DFT results

Within DFT-r2SCAN, Ga5P3As2 (Cm) is found to have a volume of 21.2 Å³/atom.